DFT results

## Ba$_2$SnBi$_2$ (100) surface (#127), film thickness 12.6 Å
MGGAC results
remark: doubtful
E$_{vac}$ − E$_F$: 3.01 eV